compound  system  functional  vibrational frequency of H in the fixed host (lowest of three modes) [cm⁻¹]  vibrational frequency of H in the fixed host (middle of three modes) [cm⁻¹]  vibrational frequency of H in the fixed host (highest of three modes) [cm⁻¹]
H at a subsurface interstitial site of Al-terminated Al₃Ti(110)  H coverage 10.0 atoms/nm² (7 per cell), most weakly bound atom at its most stable subsurface site within 2.15 Å of the surface, the rest staying adsorbed  rev-vdW-DF2  608  805  1420